DFT results

Formula	System	Functional	Remark	Result
bare copper(111)	tricarbonyl(trimethylenemethane)ruthenium adsorbed on a full inhibitor layer of pyridine (bound by pyridine → C5H4N* + ½ H2; 4.7 per nm²), 1.48 nm² slab cell, gas phase at 10 Pa	transition-state theory on rev-vdW-DF2//r2SCAN+rVV10	not checked against measurements; with estimated vibrations	log10 of the equilibrium fractional coverage of the molecular (non-dissociated) precursor state at 250 °C, ignoring its reactions -10.4
low-density a-InGaZnO4 model with ρ = 5.53 g·cm⁻³	O atom (bonded to 3 Ga; 2.76 Å from the defect) at an O vacancy holding one H (charge -1; as H on metal; the missing O was bonded to 1 In and 2 Ga; nearest metals Ga at 1.6 Å, In at 2.3 Å, Ga at 2.6 Å, Zn at 3.5 Å and Ga at 3.5 Å)	HSE06 on r2SCAN geometries	such values missed their lab check; a learned potential made the glass; metals trap two of the electrons, and in HSE06 such forms are almost never as stable as charge +1; includes a lasting rearrangement of the glass	nuclear quadrupole coupling constant C_Q of ¹⁷O 5.65 MHz